Calculated properties

Formula, Space group, System, Functional, Remark, Result
Na2AuSb, Cmcm, Ca on Na's site, r²SCAN+rVV10 with HSE06 band edges, further charges may be stable, (0/+) defect level above the top of the valence band 0.66 eV; (0/+) defect level below the bottom of the conduction band 0.01 eV
scandium dioxide, C2/m, "Cl_O defect, site 4i at 0.4 0 0.55", HSE, further charges may be stable, (-/+) defect level above the top of the valence band 2.87 eV; (-/+) defect level below the bottom of the conduction band 2.44 eV
ordered In0.5Al0.5P, I-42d, V_In defect, r²SCAN with HSE06 band edges, further charges may be stable, (+/3+) defect level above the top of the valence band 0.59 eV; (+/3+) defect level below the bottom of the conduction band 1.77 eV; (-/+) defect level above the top of the valence band 1.11 eV; (-/+) defect level below the bottom of the conduction band 1.25 eV; (2-/-) defect level above the top of the valence band 1.19 eV; (2-/-) defect level below the bottom of the conduction band 1.17 eV
TmAcWO6, P312, V_O defect, HSE, further charges may be stable; 4f levels left out, (+/2+) defect level above the top of the valence band 3.59 eV; (+/2+) defect level below the bottom of the conduction band 1.09 eV; (0/+) defect level above the top of the valence band 3.82 eV; (0/+) defect level below the bottom of the conduction band 0.86 eV
two-layer pseudowollastonite (CaSiO3), C2/c, interstitial H, DD-RSH-CAM, -, (-/+) defect level above the top of the valence band 6.13 eV; (-/+) defect level below the bottom of the conduction band 2.79 eV
β-Si3N4, P63/m, Mg on Si's site, PBE0, -, (-/0) defect level above the top of the valence band 0.91 eV; (2-/-) defect level above the top of the valence band 1.79 eV
BiSiTe3, P-31m, Sb_Te defect, HSE, further charges may be stable, (-/+) defect level above the top of the valence band 0.06 eV; (-/+) defect level below the bottom of the conduction band 1.12 eV
SrY2Si3O10, P-1, Y_Sr defect, DD-RSH-CAM, -, (0/+) defect level above the top of the valence band 7.71 eV; (0/+) defect level below the bottom of the conduction band 1.14 eV; (-/0) defect level above the top of the valence band 7.77 eV; (-/0) defect level below the bottom of the conduction band 1.08 eV; (2-/-) defect level above the top of the valence band 8.38 eV; (2-/-) defect level below the bottom of the conduction band 0.48 eV
TeSe5, C2, V_Te defect, HSE, "From another starting structure this defect rearranged the whole cell, so a lower form exists, its energies are upper limits, and its levels may be wrong", (+/2+) defect level above the top of the valence band 0.11 eV; (+/2+) defect level below the bottom of the conduction band 1.27 eV; (0/+) defect level above the top of the valence band 0.40 eV; (0/+) defect level below the bottom of the conduction band 0.98 eV; (-/0) defect level above the top of the valence band 0.44 eV; (-/0) defect level below the bottom of the conduction band 0.94 eV
alpha-Al2O3, R-3c, Zn on Al's site next to Zn on Al's site, r²SCAN, -, (+/2+) defect level above the top of the valence band -0.24 eV; (0/+) defect level above the top of the valence band 0.26 eV; (-/0) defect level above the top of the valence band 0.71 eV; (2-/-) defect level above the top of the valence band 1.47 eV
MgTi2O2(PO4)2, P2_1/c, Ti_i defect, r²SCAN with HSE06 band edges, further charges may be stable, (3+/4+) defect level above the top of the valence band 1.90 eV; (3+/4+) defect level below the bottom of the conduction band 3.17 eV; (2+/3+) defect level above the top of the valence band 2.45 eV; (2+/3+) defect level below the bottom of the conduction band 2.62 eV
CuHg2AlSe4, I-4, N_Se defect, r²SCAN+rVV10 with HSE06 band edges, -, (-/0) defect level above the top of the valence band 0.02 eV; (-/0) defect level below the bottom of the conduction band 0.85 eV